Simulation summary

The reaction [C6H6N]* + MoCl5 → Cl* + [C6H6N]MoCl4 at a full inhibitor layer of aniline (bound by aniline + OH* → C6H6N* + H2O; 3.3 per nm²), less one molecule per cell, on hydroxylated hexagonal La2O3(0001), with 10.0 OH per nm² (1.20 nm² cell) was studied in rev-vdW-DF2//r2SCAN+rVV10 (remark: not checked against measurements; the slab has a lower form; the surface has many forms, and lower ones may exist), where its ETS − E(separated reactants) equals -0.91 eV and its reaction energy from the separated reactants to the separated products equals -1.35 eV. The reaction Ru(cymene)(chd) → Ru(chd)* + cymene* (Ru(cymene)(chd) = (1,3-cyclohexadiene)(p-cymene)ruthenium) on bare Mo(110) (1.12 nm² cell) was studied in optB88-vdW//r2SCAN+rVV10 (remark: r2SCAN+rVV10 missed its lab check on barriers; a higher saddle may lie on the way; crowded by its periodic images), where its ETS − E(separated reactants) equals -2.62 eV.